Calculated properties

- clean 2×1-reconstructed Si(001) surface, band of the Si-H stretch of SiH2 bonded to Ge and Si (one mode per cell) at the reacting site after the step Si2H6(g) → Si2H5* + H* (at the two atoms of one dimer (bare Si and bare Ge)), 2.4 nm² per periodic cell: r2SCAN+rVV10 (remark: not checked against measurements; this method's intensities are noisy on Si and Ge, and weak ones by twofold or more; the product may have lower forms) infrared band strength per cell for out-of-plane polarisation 4.9 km/mol